Computed values

Within GGA-PBEsol, AlGa7P3As5 (Pm) ((001) plane strained biaxially by +2%) is found to have an a of 6.968 angstrom, a b of 4.025 angstrom, a unit-cell edge length c of 12.97 angstrom, a D_calc of 4.559 g/cm^3, an average nearest-neighbor distance of 2.408 angstrom and a minimum first-shell coordination distance d_min of Al of 2.367 angstrom.

Within PBE+D3(BJ), InGaO3 (R-3) (+0.8% biaxial strain in the (0001) plane) is found to have a harmonic mean of the directional hole effective masses of 2.246 m0.

GeSb2Se4 (R3m) was studied in rev-vdW-DF2, where its formation energy equals -0.25 eV/atom.

cubic K2PtBr6 (Fm-3m) was studied in TASK, where its me* equals 0.60 m0.

Within LDA, ZrAl2BaO6 (I-42m) (remark: doubtful: it includes the strain energy of another functional's geometry) is found to have a formation energy of -3.29 eV/atom.

Sb2Ba2CuO6 (I4/mmm) was studied in GGA-PBE, where its density of electronic states g(E) within roughly 0.4 eV on either side of the Fermi level equals 0.135 states/eV per atom.

Td-IrTaTe4 ((001) plane strained biaxially by -2%) was studied in rev-vdW-DF2, where its computed band gap equals 0.00 eV.

Within GGA-PBE, Hg5S3Te2 (R3m) is found to have a formation energy of -0.12 eV/atom.

Within GGA-PBE, L10 FePt (P4/mmm) is found to have a lowest Γ-point phonon frequency excluding acoustic modes (imaginary reported as negative) of 156.8 1/cm.

Within GGA-PBE, Al3Ni9C (P4/mmm) (pressure: 3 GPa) is found to have a volumetric change of -1.609 %.

Within LAK, Sn3SiC4 (P-43m) is found to have a cell volume per atom of 14.8 Å³/atom.

Within PET-MAD-S 1.6 (machine-learned potential), SiGe2C (P-4m2) ([100] axis strained by +1.5%, remaining dimensions unchanged) is found to have a lowest Γ-point phonon frequency excluding acoustic modes (imaginary reported as negative) of 143.2 1/cm.

Within WC, thiospinel Cr2ZnS4 is found to have a largest local spin magnetic moment μ_spin of 3.049 Bohr magnetons.

Bi3Ga4P (P-43m) was studied in r²SCAN (remark: doubtful), where its density of electronic states g(E) within roughly 0.2 eV on either side of the Fermi level equals 0.047 states/eV per atom.

Bi2SnPb (P-6m2) was studied in PET-MAD-S 1.6 (machine-learned potential) (remark: without LO-TO splitting), where its highest optical phonon frequency at Γ equals 123 1/cm.

W3MoO12 (P4mm) (+1.6% biaxial strain in the (001) plane, other dimensions held) was studied in GGA-PBE, where its mean in-plane normal stress in the tension-positive convention equals 7.513 GPa.